DFT results

rev-vdW-DF2 on r2SCAN+rVV10 geometries gives a single Cl atom on free-standing monolayer h-BN with a four-atom hole (one N and its three neighbours) whose 6 edge atoms are each terminated by one H (remark: r2SCAN+rVV10 missed the one such barrier measured; partly strain, at r2SCAN+rVV10's lattice constant) an energy relative to the free atom (at the transition state for passing through) of 0.13 eV, an energy relative to ½ Cl2 (at the transition state for passing through) of 1.55 eV and an energy relative to an adatom on the pristine sheet (at the transition state for passing through) of 0.87 eV.